{"formula": "diffusion of the Sc vacancy along the coincidence interface of Al3Sc(111) with Ta-terminated WC-type TaN(0001)", "case": "1:4 surface unit cells, twist angle 0°, in-plane strain in TaN of -1.6% and -1.6%", "xc": "DFT-r2SCAN", "remark": "this method missed its lab check; an idealized interface", "defect formation energy at the boundary minus that of the same defect in bulk Al3Sc [eV]": 0.24}
{"formula": "diffusion of the Sc self-interstitial along the Σ5 (210)[001] symmetric tilt grain boundary in L12 Al3Sc", "xc": "DFT-PBEsol", "remark": "not checked against measurements; the defect's lowest form includes an antisite, and might come apart", "defect formation energy at the boundary minus that of the same defect in bulk Al3Sc [eV]": -3.77}